Simulation summary

Crystal	Symmetry	Functional	Formation energy per atom [eV per atom]
EuPb<sub>2</sub>S<sub>3</sub>	P-3m1	r2SCAN+rVV10	-1.3
Ga<sub>2</sub>IrRhLa	P4/nmm	DFT (r2SCAN)	-0.9
Ni<sub>2</sub>Fe<sub>8</sub>Ge	C2/m	DFT (r2SCAN)	0.0
GaBa<sub>3</sub>As	C2/m	r2SCAN+rVV10	-0.8